Task: estimate the HSE06 result for the N_O–H_i pair in monoclinic hafnium dioxide in P2_1/c (on the O site with 3 Hf neighbours at a mean 2.08 Å, net spin 1 μB at charge +3 and 0 μB at charge +2, in a metastable form at charge +3) (remark: it has rearranged away from the named sites; one charge is never the lowest (negative U); the pair isn't bound at some charges; the host itself traps this carrier about as well).
Answer: (+2/+3) thermodynamic transition level above the valence band edge 0.54 eV and (+2/+3) thermodynamic transition level below the conduction band edge 5.18 eV

Task: estimate the DD-RSH-CAM result for Er_Hf in ordered Hf0.5Zr0.5O2 in Cmmm (remark: a lower state may be missing; this method missed its lab check; 4f levels left out).
Answer: (-1/0) thermodynamic transition level above the valence band edge 1.34 eV and (-1/0) thermodynamic transition level below the conduction band edge 5.12 eV

Task: estimate the HSE06 result for In_Y in YAG (yttrium aluminium garnet) (remark: the carriers may be the host's own; a charge may not be stable; the host's gap may be too narrow).
Answer: (0/+2) thermodynamic transition level above the valence band edge 0.47 eV and (0/+2) thermodynamic transition level below the conduction band edge 5.82 eV

Q: What does r2SCAN give for the C_Si–Va_Si pair in elemental silicon (net spin 1 μB at charge +1 and 0 μB at charge 0) (remark: the spin is unsure; may be a broken-symmetry spin state; this method missed its lab check)?
A: The (0/+1) thermodynamic transition level above the valence band edge is 0.06 eV and the (0/+1) thermodynamic transition level below the conduction band edge is 0.71 eV.

Q: What does HSE06 + a hydrogenic model with r2SCAN's band mass give for interstitial F in γ-InSe in R3m (remark: a lower state may be missing; this method missed its lab check)?
A: The (-1/0) thermodynamic transition level above the valence band edge is 0.04 eV and the (-1/0) thermodynamic transition level below the conduction band edge is 1.12 eV.

Task: estimate the r2SCAN with HSE06 band edges result for interstitial H in CaF2 in Fm-3m (remark: the host's gap may be too narrow).
Answer: (-1/+1) thermodynamic transition level above the valence band edge 5.87 eV and (-1/+1) thermodynamic transition level below the conduction band edge 3.58 eV

Task: estimate the HSE06 result for Sn_Te in monoclinic arsenic(III) telluride (on the 4i site with 3 As neighbours at a mean 2.80 Å) (remark: spin-orbit coupling matters here, and is left out; a charge may not be stable; this method missed its lab check).
Answer: (-1/0) thermodynamic transition level above the valence band edge 0.45 eV, (-1/0) thermodynamic transition level below the conduction band edge 0.31 eV, (-2/-1) thermodynamic transition level above the valence band edge 0.51 eV and (-2/-1) thermodynamic transition level below the conduction band edge 0.25 eV

Task: estimate the G₀W₀@r2SCAN + r2SCAN+rVV10 relaxation energies result for Si_i in α-arsenic(III) selenide (remark: a lower state may be missing; not converged with the cell's size; not checked against measurements).
Answer: (0/+2) thermodynamic transition level above the valence band edge 0.86 eV

Task: estimate the HSE06 result for N on O's site in amorphous Ga2O3 (at an O site originally bonded to Ga at 1.81 Å, Ga at 1.87 Å, Ga at 1.92 Å) (remark: a learned potential made the glass; not checked against measurements, and a related check on crystals missed; one site in one model).
Answer: (-1/+1) thermodynamic transition level above the valence band edge 1.86 eV

Task: estimate the DD-RSH-CAM + a hydrogenic model with r2SCAN's band mass result for Al_i in rutile tin(IV) oxide in P4_2/mnm (remark: a lower state may be missing; the host's gap may be too wide; this method missed its lab check).
Answer: (+2/+3) thermodynamic transition level above the valence band edge 3.92 eV, (+2/+3) thermodynamic transition level below the conduction band edge 0.22 eV, (+1/+2) thermodynamic transition level above the valence band edge 4.04 eV, (+1/+2) thermodynamic transition level below the conduction band edge 0.10 eV, (0/+1) thermodynamic transition level above the valence band edge 4.12 eV and (0/+1) thermodynamic transition level below the conduction band edge 0.03 eV

Q: What does r2SCAN+rVV10 give for an adatom of Au on free-standing monolayer 1T-HfSe2 (remark: such values missed their lab check)?
A: The (0/+1) thermodynamic transition level above the valence band edge is 0.75 eV, the (0/+1) thermodynamic transition level below the conduction band edge is 0.20 eV, the charge-state transition energy E(+1/0) on the absolute vacuum scale is -5.14 eV, the (-1/0) thermodynamic transition level above the valence band edge is 0.94 eV, the (-1/0) thermodynamic transition level below the conduction band edge is 0.01 eV and the charge-state transition energy E(0/-1) on the absolute vacuum scale is -4.96 eV.

Q: What does dielectric-dependent range-separated hybrid r2SCAN give for an adatom of Cl on free-standing puckered monolayer SnS (remark: one charge is never the lowest in HSE06 (negative U); such values missed their lab check)?
A: The (0/+1) thermodynamic transition level above the valence band edge is 1.34 eV, the (0/+1) thermodynamic transition level below the conduction band edge is 1.75 eV, the charge-state transition energy E(+1/0) on the absolute vacuum scale is -4.34 eV, the (-1/0) thermodynamic transition level above the valence band edge is 1.25 eV, the (-1/0) thermodynamic transition level below the conduction band edge is 1.83 eV and the charge-state transition energy E(0/-1) on the absolute vacuum scale is -4.42 eV.

Task: estimate the HSE06 result for Cl_i in macedonite (lead titanium oxide) (remark: a lower state may be missing; the guest may have taken a host atom's site; the host's gap is unsure; this method missed its lab check).
Answer: (-1/+1) thermodynamic transition level above the valence band edge 1.17 eV and (-1/+1) thermodynamic transition level below the conduction band edge 1.98 eV

Q: What does HSE06 give for Co_Mo point defect in suspended monolayer 2H-MoTe2 (remark: such values missed their lab check)?
A: The (+1/+2) thermodynamic transition level above the valence band edge is -0.52 eV, the (+1/+2) thermodynamic transition level below the conduction band edge is 2.09 eV, the charge-state transition energy E(+2/+1) on the absolute vacuum scale is -5.74 eV, the (0/+1) thermodynamic transition level above the valence band edge is 0.29 eV, the (0/+1) thermodynamic transition level below the conduction band edge is 1.28 eV and the charge-state transition energy E(+1/0) on the absolute vacuum scale is -4.92 eV.

Task: estimate the DD-r2SCAN result for Be on Si's site next to interstitial H in 4H-SiC in P63mc (on the quasi-cubic site of Si, net spin 1 μB at charge 0 and 0 μB at charge -1, in a metastable form at charge -1).
Answer: (-1/0) thermodynamic transition level above the valence band edge 0.44 eV and (-1/0) thermodynamic transition level below the conduction band edge 3.06 eV

Q: What does HSE06 give for N on O's site in amorphous In-Ga-Zn oxide (In:Ga:Zn = 10:1:1) (at an O site originally bonded to In at 2.11 Å, In at 2.18 Å, In at 2.20 Å, In at 2.44 Å) (remark: a learned potential made the glass; not checked against measurements, and a related check on crystals missed; one site in one model)?
A: The (-1/+1) thermodynamic transition level above the valence band edge is 1.82 eV.

Task: estimate the r2SCAN+rVV10 with spin–orbit coupling result for Sn adsorbed on free-standing single-layer GaS (remark: such values missed their lab check).
Answer: (-1/0) thermodynamic transition level above the valence band edge 2.58 eV, (-1/0) thermodynamic transition level below the conduction band edge 0.22 eV and charge-state transition energy E(0/-1) on the absolute vacuum scale -3.91 eV

Q: What does DD-PBE0 on r2SCAN geometries give for an extra Cu atom in amorphous La2O3 (mean over cells' lowest sites) (remark: not checked against measurements; a learned potential made the glass)?
A: The (+1/+2) thermodynamic transition level above the valence band edge is 1.45 eV.

Task: estimate the r2SCAN with HSE06 band edges result for As_Zr in ordered PbZr0.5Ti0.5O3 in R3m (remark: the host's gap is unsure; this method missed its lab check).
Answer: (-1/+1) thermodynamic transition level above the valence band edge 2.12 eV and (-1/+1) thermodynamic transition level below the conduction band edge 1.76 eV

Task: estimate the HSE06 result for a vacancy of S in free-standing monolayer WSSe (Janus 2H) (remark: such values missed their lab check).
Answer: (0/+1) thermodynamic transition level above the valence band edge -0.26 eV, (0/+1) thermodynamic transition level below the conduction band edge 2.50 eV, charge-state transition energy E(+1/0) on the absolute vacuum scale -6.08 eV, (-1/0) thermodynamic transition level above the valence band edge 1.94 eV, (-1/0) thermodynamic transition level below the conduction band edge 0.30 eV and charge-state transition energy E(0/-1) on the absolute vacuum scale -3.87 eV

Q: What does DD-RSH-CAM + a hydrogenic model with r2SCAN's band mass give for Mg_i in ordered InAs0.25P0.75 in P-43m (an ordered alloy) (remark: a lower state may be missing; this method missed its lab check)?
A: The (+1/+2) thermodynamic transition level above the valence band edge is 1.15 eV, the (+1/+2) thermodynamic transition level below the conduction band edge is 0.03 eV, the (0/+1) thermodynamic transition level above the valence band edge is 1.18 eV and the (0/+1) thermodynamic transition level below the conduction band edge is 0.00 eV.

Q: What does G₀W₀@r2SCAN + r2SCAN relaxation energies give for O_i in rutile magnesium difluoride in P4_2/mnm (remark: a lower state may be missing; the host's gap may be too narrow; not converged with the cell's size; not checked against measurements)?
A: The (0/+1) thermodynamic transition level above the valence band edge is 2.33 eV and the (-1/0) thermodynamic transition level above the valence band edge is 6.52 eV.

Q: What does G₀W₀@r2SCAN + r2SCAN relaxation energies give for W on Y's site in rhombohedral YOF in R-3m (remark: spin-orbit coupling matters here, and is left out; less sure for a partly filled d or f shell; a charge may not be stable; an unsure finite-size correction; the carriers may be the host's own; the host's gap may be too narrow; not converged with the cell's size; not checked against measurements)?
A: The (-4/-3) thermodynamic transition level above the valence band edge is 7.28 eV.

Q: What does HSE06 give for a vacancy of W in free-standing monolayer WSe2 (2H) under 2% biaxial compression (remark: a charge is only barely stable; such values missed their lab check)?
A: The (-2/-1) thermodynamic transition level above the valence band edge is 2.13 eV, the (-2/-1) thermodynamic transition level below the conduction band edge is 0.02 eV and the charge-state transition energy E(-1/-2) on the absolute vacuum scale is -3.27 eV.